Simulation summary

| Formula | Symmetry | System | Theory | Remark | Result |
|---|---|---|---|---|---|
| KCN | Cc | (010) surface, 8.7 Å film | PBEsol | - | electron affinity χ 0.92 eV |
| GaMn | R3̄m | Fe on the Mn site (Fe_Mn) (site 1 of 3), 1 in 13 | HISS | - | density of states N(E) averaged over approximately EF ± 0.4 eV 0.367 states/eV per atom; spin polarization around the Fermi energy -25.44 %; net magnetic moment of the simulation cell (spin only) 46.73 Bohr magnetons; largest atomic spin magnetic moment 3.954 Bohr magnetons |
| Zr2WTiTe8 | C2/m | - | rev-vdW-DF2 | - | V/N 27.4 Å³/atom |
| La4N2O3 | C2/m | (010) surface, 7.3 Å film | r2SCAN+rVV10 | - | γ_surf 1.20 J/m² |
| Zn₆Au₃Ca₂ | P31m | neutral interstitial Au (Auᵢ), 33-atom cell, from the pure elements | r2SCAN+SOC | doubtful: it includes the strain energy of another functional's geometry | formation energy -0.07 eV |
| Cu₄La₃P₄ | Immm | neutral La vacancy defect (Vac_La) (14-fold site), 33-atom cell | HSE06 | - | density of states N(E) averaged over approximately EF ± 0.4 eV 0.222 states/eV per atom |
| Cr2Co2NiPt3 | Fmmm | - | HSE06 | doubtful: the cell isn't fully relaxed | E_f -0.31 eV/atom |
| Zn₄Pd₂Pt₃ | P3̄m1 | (112̄0) slab, 8.5 Å film | HSE06 | doubtful: it includes the strain energy of another functional's geometry | γ_surf 1.38 J/m² |